First-principles data

Formula; Symmetry; Case; Method; Result
Ti2VSn; -; (110)-oriented slab, about 12 Å thick (on the ordered crystal's own axes); LDA; DOS within ~0.2 eV of EF 1.163 states/eV per atom
MnIrPtGa; I-4m2; neutral Ga vacancy, 32-atom cell; r2SCAN; "mean outward relaxation of the nearest neighbours around the defect -0.040 Å; maximum host-atom displacement 0.141 Å"
BaAlGaO4; P6_3; -; SevenNet-0+D3(BJ) (machine-learned potential); maximum phonon frequency at Γ (simulation cell) 905.2 cm⁻¹
PdSbF6; Fm-3m; -; HLE17; DOS within ~0.4 eV of EF 0.510 states/eV per atom